DFT results

crystal & symmetry & case & theory & computed bandgap energy [eV] \\
\hline
Se2S & P21 & -2.4% biaxial strain in the (001) plane & DD-PBE0 & 2.42 \\